Computed values

H interstitial (H_i) near the interface, o-HfO₂(100) on a-SiO₂, d = 1.5 Å from interface 2 into a-SiO₂, bonding: 1 O (q = +1), 1 Hf + 1 Si (q = -1) | HSE06 (remark: one site in one model; a metastable level; the H stays a proton, with its electrons on the stack's own atoms; its depth differs with its charge; this method missed its lab check) | trap energy above the o-HfO₂ valence band maximum, 0/-1 transition 2.72 eV | depth of the (0/-1) trap level below the conduction band edge of orthorhombic HfO₂ 3.32 eV | (0/-1) charge transition level above the a-SiO₂ VBM 3.16 eV | depth of the (0/-1) defect level below the conduction band edge of amorphous SiO₂ 4.31 eV